With r2SCAN+D3(BJ), we obtain for InAs (under biaxial strain of +2.4% in the (111) plane) a min. optical phonon freq. at Γ (imag. as negative) of 202.5 cm-1.
Calculations on L12 Pt3Ga with DFT (LDA) yield a min. optical phonon freq. at Γ (imag. as negative) of 95.41 cm-1.
Calculations on HfSi [Cmmm, #65] with DFT (LDA) yield a min. optical phonon freq. at Γ (imag. as negative) of 92.94 cm-1.
Calculations on fluorite-type PbF2 (+4.5% shear, axes [110] and [001]) with DFT-r2SCAN yield a min. optical phonon freq. at Γ (imag. as negative) of 94.10 cm-1, a mean clamped-ion dielectric constant of 3.178 and a static refractive index n(0) averaged over directions of 1.783. In the lab, unstrained PbF2 (cubic, Fm-3m) shows a refractive index of 1.818 (single crystal, at 400 nm). In the lab, unstrained PbF2 (fluorite, Fm-3m) shows an electronic permittivity of 2.9 (approximate value).
Calculations on M'-type YTaO4 with DFT-PBE yield a min. optical phonon freq. at Γ (imag. as negative) of 108.0 cm-1, a mean clamped-ion dielectric constant of 4.614 and a static refractive index n(0) averaged over directions of 2.148.
Calculations on S [P3121, #152] with CHGNet 0.3.0+D3(BJ) (machine-learned potential) yield a min. optical phonon freq. at Γ (imag. as negative) of -31.94 cm-1.
Calculations on Pt4Ni2Ge3 [Amm2, #38] with PET-OMat-S (machine-learned potential) yield a min. optical phonon freq. at Γ (imag. as negative) of 37.25 cm-1.
With SevenNet-l3i5 (machine-learned potential), we obtain for Cr5P4I4 [P3m1] a min. optical phonon freq. at Γ (imag. as negative) of 73.62 cm-1.